Simulation summary

GGA-PBE run on CuPt-ordered InAlP2 (R3m), (11-20) surface, 4.0 Å film finished: CBM depth below vacuum = 3.68 eV
PBE0@PBE run on AlAsGa2P2 (Cm), (010) face, thickness t = 5.9 Å finished: CBM depth below vacuum = 4.47 eV
PW91 run on zinc blende InSb, (110) face, thickness t = 9.4 Å finished: CBM depth below vacuum = 3.70 eV [experimental value: electron affinity = 4.59 eV (single crystal, (110) face, photoelectric threshold minus gap)]
r²SCAN run on AsB (P-6m2), two-dimensional (2D) nanosheet, N = 3 layers finished: CBM depth below vacuum = 4.24 eV